DFT results

Q: What does HSE06 give for PtAl2In2Ga (space group P-4m2)?
A: The calculated electronic band gap is 0.00 eV.

Q: What does HSE06 give for the Co2Pd3Ni (11-20) surface (space group P3m1) (6.6 Å thick layer)?
A: The calculated electronic band gap is 0.00 eV.

Task: estimate the SevenNet-0 (machine-learned potential) result for Mg4La2PtPd (space group Amm2).
Answer: volume per atom 23.9 Å³/atom

Q: What does HSE06 give for the Nb5Ru6Pt (0 0 1) surface (space group Immm) (6.3 Å thick layer)?
A: The WF is 4.74 eV.

Task: estimate the r2SCAN result for a neutral Ca vacancy (site 1 of 3) in Sr3Ca5 (space group R-3m) (32-atom cell, Ca-rich).
Answer: E_f 1.35 eV

Task: estimate the PBEsol result for HoFe3C2 (space group P6/mmm).
Answer: magnetization M 0.89 Bohr magnetons per atom

Task: estimate the HSE06 result for a freestanding sheet of ZrVTe4.
Answer: WF 5.39 eV

Q: What does r2SCAN give for CoNi3Si8 (space group Fmmm)?
A: The electronic DOS in a window of about ±0.4 eV centered on the Fermi energy is 0.153 states/eV per atom.

Task: estimate the r2SCAN result for La2Pd4Zn3In (space group P-4m2).
Answer: lattice parameter a 4.371 angstrom and c lattice constant 10.57 angstrom

Task: estimate the r2SCAN result for S on the C site (SC) in UB2C (space group R-3m) (sublattice concentration 1/6) (remark: doubtful: it includes the strain energy of another functional's geometry).
Answer: substitution energy 1.54 eV

Task: estimate the mBEEF result for the Fe2Pt3 (1 0 0) surface (space group Fdd2) (9.2 Å thick layer).
Answer: electronic DOS in a window of about ±0.2 eV centered on the Fermi energy 0.684 states/eV per atom, spin polarization ratio near the Fermi energy -47.31 % and largest on-site spin moment 3.385 Bohr magnetons

Q: What does WC give for the Ti3Rh4Au (10-10) surface (space group R-3m) (5.0 Å thick layer)?
A: The electronic DOS in a window of about ±0.2 eV centered on the Fermi energy is 0.628 states/eV per atom.